First-principles data

the aqueous cleavage of the Si-N bond of Si(NH2)-NH at a corner of the cage Si4(NH)6, whose other corners bear H (a cluster model of silicon nitride) by water (helped by H3PO4), 3 further explicit waters, etchant at 1 mol/L, associative path
functional: PBE0-D3(BJ)/SMD//B3LYP-D4
remark: this method missed its lab check; ωB97M-V's Si-N barriers are far below those from measured etch rates
free energy of activation ΔG_act (25 °C, max. rise from reactants or any prior minimum): 20.2 kJ/mol
log10 of the reaction rate per bond in 1/s from the Eyring equation at 25 °C with 1 M etchant: 9.3

amorphous Si3N4 film surface with NH2 and NH site densities of 4.3 and 4.3 nm⁻², respectively, reaction N-H* + Hf(NEtMe)4 → N-Hf(NEtMe)3* + HNEtMe (Hf(NEtMe)4 = tetrakis(ethylmethylamido)hafnium) at a full inhibitor layer of acetic acid (bound by AcOH + NH2* → C2H3O2* + NH3; 4.3 per nm²), 1.16 nm² cell, gas at 10 Pa
functional: transition-state theory on HSE06-D3(BJ)//r²SCAN+rVV10
remark: not checked against measurements; its edge-sharing tetrahedra may be unusually reactive; one patch of a glass that a learned potential made; the slab has a lower form; with estimated vibrations
decadic logarithm of the reverse reaction rate constant, k in s⁻¹, at 250 °C: 6.9
log10 of the reactive sticking coefficient at 250 °C: -22.0

a free-standing (010) film of 6 cation layers cut from polar orthorhombic (Pca21) Hf0.5Zr0.5O2, polar axis c, Hf and Zr in alternate planes, at +3% biaxial strain, bare
functional: HSE06 on r²SCAN+rVV10 geometries
remark: not checked against measurements; the k-mesh can miss a band edge
electron affinity from the bulk CBM, averaged over both surfaces: 3.10 eV

amorphous indium gallium zinc oxide with an atomic ratio of In:Ga:Zn = 1:1:2, Ga atom (neighbours O at 1.80, 1.80, 1.85 and 1.91 Å; nearest metal Zn at 2.98 Å; 2.42 Å from the defect) at interstitial H (charge +1; as a hydroxyl; nearest metals Ga at 2.4 Å, Zn at 2.5 Å, Ga at 3.2 Å, In at 3.3 Å and In at 3.6 Å)
functional: DFT-r2SCAN
remark: not checked against measurements; a learned potential made the glass; without the cell's charged background, about 0.2 eV higher per unit of positive charge; with the core hole its sign may differ
initial-state gallium 1s core-electron binding energy minus its mean value in the film without defects: 0.07 eV
Ga 1s binding energy shift in the initial-state approximation, relative to the same atom without the defect: 0.43 eV

gas-phase ion-pair formation e⁻ + GeMe3(NHtBu) → GeMe2(NHtBu)⁺ + CH3⁻ + e⁻
functional: B2GP-PLYP-D3(BJ)//ωB97X-D3(BJ)
remark: not checked against measurements
E_th (thermochemical, 0 K): 8.91 eV

monoclinic ZrO2 [P21/c], Sn on Zr's site, charge +1, spin 1/2, about C1 symmetry, nucleus: Zr with 7 O at 2.04 to 2.25 Å, 2.22 Å from the atom with the most spin
functional: DD-PBE0 on HSE06 geometries
⁹¹Zr nuclear quadrupole coupling constant (NQCC): -17.0 MHz
Voronoi spin population of the atom: -0.012 electrons

gas-phase dissociation RhMeCl2⁻ → RhCl2⁻ + CH3
functional: ωB97M-V//ωB97X-D3(BJ)
remark: not checked against measurements
dissociation energy D_0: 1.88 eV

restructured a-SiO2 with F after adsorption of 2.8 HF molecules per nm², reaction HF(g) → HF(surface, split or whole), 1.45 nm² cell
functional: RPA@PBEsol//r²SCAN+rVV10
remark: not checked against measurements; a rebuilt layer, which a real surface needn't reach; one patch of a glass that a learned potential made
cumulative average reaction energy up to this coverage, starting from zero: -0.66 eV

Ru(tmm)(CO)3 adsorbed on Ru(0001) precovered with 3.8 NH per nm², 1.59 nm² cell, tmm: trimethylenemethane
functional: rev-vdW-DF2
remark: this method missed its lab check on clean surfaces; an adsorbed state may be short-lived
energy of adsorption (negative = exothermic): -2.88 eV
change in adsorption energy relative to the clean surface (positive = weaker binding): 0.52 eV

amorphous Ga-Zn oxide (Ga:Zn = 5:1), Ga atom (neighbours O at 1.89, 1.89 and 1.91 Å; H at 1.84 Å; nearest metal Ga at 2.63 Å; 1.7 Å from the defect) at an O vacancy holding one H (charge 0; as H on metal; the missing O was bonded to 3 Ga; nearest metals Ga at 1.7 Å, Ga at 1.9 Å, Ga at 2.1 Å, Ga at 3.4 Å and Ga at 3.5 Å)
functional: LAK on r²SCAN geometries
remark: not checked against measurements; a learned potential made the glass; it may ionize in a larger cell; the isotropic part lacks core polarization; this form is never the stable one in HSE06
isotropic ⁶⁹Ga hyperfine interaction A_iso: 818 MHz
⁶⁹Ga hyperfine tensor principal component with the smallest absolute value: 780 MHz
principal ⁶⁹Ga hyperfine coupling constant of intermediate magnitude: 786 MHz
principal value of A(⁶⁹Ga) with the largest magnitude: 887 MHz

Si(O)H + H channel of gas-phase Si(O)H2 dissociation
functional: r²SCAN-D4//ωB97X-D3(BJ)
remark: not checked against measurements
bond strength (BDE, 0 K): 3.32 eV

porous organosilicate glass (SiCOH) with two methyl groups to three Si (modelled as Si27C18O45H54), one H2 molecule, at one cell's bottleneck, centred 2.56 Å from the nearest atom of the undisturbed glass, closest contact H to H 2.64 Å
functional: PBE0-D3(BJ) on r²SCAN+rVV10 geometries
remark: not checked against measurements; the glass is a bond-switching model
permeation barrier (highest point on the lowest-barrier path through the glass, relative to the free gas): -0.08 eV
diffusion barrier (highest point on the lowest-barrier path through the glass, relative to the lowest-energy site): 0.03 eV

HfO2 in the amorphous state, reaction Hf-O + H2O → Hf-OH + H-O of one molecule with one Hf-O bond, at one 2.2 Å bond picked as typical, with the attacked Hf bonded to 6 O, and the leaving O to 4 Hf at angles of 99°, 102° and 105° to the bond
functional: r²SCAN on r²SCAN+rVV10 geometries
remark: the same calculation in r2SCAN+rVV10 missed its lab check on reaction energies; a learned potential made the glass; other bonds change too; the search is unsure in glasses with a metal; the attacked bond doesn't fully break
E(product) − E(empty glass) − E(free molecule): 1.30 eV

a shorted capacitor of polar (Pca21) Hf0.5Zr0.5O2 (001) between W(110) electrodes, 8 cation planes thick, ordered alloy, at +1% biaxial strain, bcc W strained to fit the film, abrupt single-domain model, polarization counted from cubic fluorite
functional: r²SCAN+rVV10
remark: not checked against measurements
normalized out-of-plane polarization P/P_bulk in the middle of the film: 110 %

gaseous W2Cl8O2 in the saturated vapor over solid WOCl4, chain structure, space group I4, 1 formula unit per primitive cell
functional: PBE0-D4//rev-vdW-DF2
remark: the same calculation in rev-vdW-DF2 missed its lab check on differences between like compounds; melting and decomposition are ignored
mole fraction at T(P_vap = 1 Torr): 1.6e-05

4H-SiC(0001), with one H on each top Si atom, after adsorbing 3.1 HF per nm², 0.98 nm² cell
functional: HSE06//r²SCAN+rVV10
remark: a rebuilt layer, which a real surface needn't reach; on the hexagonally stacked one of this polytype's two terraces; r2SCAN+rVV10 missed its lab check on level shifts
E_vac(modified) − E_vac(unmodified), each relative to the potential deep in the slab: 0.16 eV

N in place of one Si atom 2.7 Å below the Si-terminated hexagonal MoSi2(10-11) surface, N relaxes off the site
functional: rev-vdW-DF2
remark: this method missed its lab check on pure metals
substitutional impurity formation energy (μ_N set by gaseous NH3 minus 3/2 H2, μ_Si by bulk solid Si): 2.53 eV
energy of the impurity at this site relative to the same kind of site 4.5 Å deep (negative means more stable here): -0.99 eV

bixbyite indium(III) oxide, Mg–F complex (Mg_In–F_O), charge +1, spin 1/2, on the In site with 6 O at a mean 2.18 Å, about C1 symmetry, nucleus: In with 6 O at 2.14 to 2.19 Å, 2.19 Å from the atom with the most spin
functional: r²SCAN on HSE06 geometries
indium-115 quadrupole coupling constant eQV_zz/h: -86.9 MHz
Voronoi spin population of the atom: -0.009 electrons

the gas-phase dissociative ionization e⁻ + Zr(NH2)4 → Zr(NH2)3 + NH2⁺ + 2 e⁻
functional: PBE0-D3(BJ)//ωB97X-D3(BJ)
remark: not checked against measurements
E_th (thermochemical, 0 K): 15.19 eV

the aqueous cleavage of the W-O bond of WO2(OH)-OWO2OH (a cluster model of WO3) by HF2⁻ with NH4⁺, 3 further explicit waters, etchant at 1 mol/L, its parts already together, a path on which the metal first binds the new group
functional: r²SCAN-D4/SMD//B3LYP-D4
remark: this method missed its lab check; includes the metal's uptake of water; the metal may hold too few waters; forms with a further bridge, which can be much lower, were left out
ΔG of the product complex vs. separated reactants (25 °C): -42.2 kJ/mol

w-GaN:Sc with Sc at 25% of cation sites, (0001) film at -1% biaxial strain, one quasi-random Ga36Sc12N48 cell
functional: r²SCAN+rVV10
cell volume normalized per cation site: 23.73 Å3
axial ratio c/a: 1.620
mean wurtzite internal parameter u: 0.3796
σ_∥ (mean in-plane stress, tensile positive): -3.5 GPa

AlN (aluminum nitride) [No. 186], brittle cleavage parallel to the (11-20) crystallographic plane, wurtzite structure, cut between atomic planes 1.55 Å apart, with Al and N outermost on both sides
functional: DFT-r2SCAN
unrelaxed E_sep (opening δ = 0.15 Å): 0.225 J m-2
unrelaxed E_sep (opening δ = 0.3 Å): 0.749 J m-2
unrelaxed E_sep (opening δ = 0.45 Å): 1.405 J m-2
unrelaxed E_sep (opening δ = 0.51 Å): 1.680 J m-2
unrelaxed E_sep (opening δ = 0.6 Å): 2.090 J m-2
unrelaxed E_sep (opening δ = 0.8 Å): 2.950 J m-2

surface reaction CHNH2_ads → CNH2_ads + H_ads on single-crystal Mo(321)
functional: harmonic transition-state theory on rev-vdW-DF2
remark: this method missed its lab check on barriers
log10 k_fwd (s⁻¹) at 200 °C: 10.4
log10 k_fwd (s⁻¹) at 300 °C: 10.9
log10 k_fwd (s⁻¹) at 400 °C: 11.2
lg(k_rev/s⁻¹) at 300 °C, site-normalised, unit coverages: 3.2

CoSi (cobalt monosilicide) [No. 198], free-standing [110] nanowire (d = 0.81 nm), 30 atoms per repeat, as Co15Si15
functional: RPBE on rescaled r²SCAN geometries
remark: this method missed its lab check on elements' work functions
work function: 4.46 eV

bare, unpassivated amorphous InGaZnO4, N atom (bonded to 2 C and Ti, and to Zn of the surface) of intact adsorbed Ti(NMe2)4, coverage 0.86 per nm²
functional: r²SCAN ΔSCF on r²SCAN+rVV10 geometries
remark: not checked against measurements; one small patch, and a learned potential made the glass; at best metastable, as a reacted form is lower
ΔBE(N 1s) vs. N bonded to 2 C and Ti in Ti(NMe2)4(g): 1.43 eV
initial-state part of the N 1s shift (relative to N bonded to 2 C and Ti in gaseous Ti(NMe2)4): 2.48 eV
final-state (screening) part of the N 1s shift (relative to N bonded to 2 C and Ti in gaseous Ti(NMe2)4): -1.05 eV

the gas-phase dissociation Ti(vinyl)Cl3 → TiCl3 + C2H3
functional: B2GP-PLYP-D3(BJ)//ωB97X-D3(BJ)
remark: not checked against measurements
bond strength (BDE, 0 K): 2.73 eV

zincblende gallium(III) arsenide [No. 216], Pt substituting for Ga (Pt_Ga)
functional: r²SCAN with HSE06 band edges
remark: spin-orbit coupling matters here, and is left out; less sure for a partly filled d or f shell
acceptor ionization energy (0/-): 0.76 eV
(0/-) defect level below the bottom of the conduction band: 0.60 eV

the reaction CH3NC(CH3)NCH2O* + O* → CH3NC(CH3)NCHO* + OH* on Cu(111)
functional: rev-vdW-DF2
remark: this method missed its lab check
E_act vs. separately adsorbed reactants: 0.82 eV

wurtzite GaN [P63mc], K on Ga's site, net spin 2 μB at charge 0 and 1 μB at charge -1
functional: HISS
remark: the spin is unsure; such values missed their lab check
Franck–Condon relaxation energy in charge state 0 after a vertical transition from charge state -1: 0.74 eV
HR factor, q = 0, starting at the q = -1 geometry: 20
effective vibrational quantum ħΩ at charge 0 along the generalized coordinate Q between charge states 0 and -1: 32 meV
Franck–Condon relaxation energy in charge state -1 after a vertical transition from charge state 0: 0.77 eV
HR factor, q = -1, starting at the q = 0 geometry: 20
effective vibrational quantum ħΩ at charge -1 along the generalized coordinate Q between charge states 0 and -1: 35 meV

an adlayer of OH on Si-terminated tetragonal WSi2(112), 1.24 nm² cell
functional: optB88-vdW//rev-vdW-DF2
remark: not checked against measurements
average formation energy per adsorbed species at 0.8 per square nanometre, relative to H2O and H2 in the gas phase: -1.45 eV
average formation energy per adsorbed species at 2.4 per square nanometre, relative to H2O and H2 in the gas phase: -1.44 eV
average formation energy per adsorbed species at 4.8 per square nanometre, relative to H2O and H2 in the gas phase: -1.42 eV

Sb-doped Ge (Fd-3m, 6.8×10²⁰ cm⁻³, 1.56 at.% substitutional Sb), periodic array of neutral dopants, at the undoped r2SCAN lattice, no spin-orbit coupling, conduction band edge taken at L
functional: TASK on r²SCAN geometries
remark: the same calculation in HSE06 missed its lab check; the band edge that is followed isn't the host's outermost in this method
calculated change in E_g on adding as many electrons to the undoped host in jellium: -0.012 eV

amorphous TiO2 with 4.1 OH per nm², reaction RuCpEt(CO)2 → Ru(C5H5)Et(CO)* + CO (RuCpEt(CO)2 = dicarbonyl(cyclopentadienyl)(ethyl)ruthenium), 1.46 nm² cell
functional: r²SCAN+rVV10
remark: one patch of a glass that a learned potential made
d_TS(Ru–O) of the bond formed in the reaction: 2.46 Å
Ru–C separation at the saddle point for the bond that breaks: 2.50 Å
TS imaginary frequency (lower bound): 134 cm⁻¹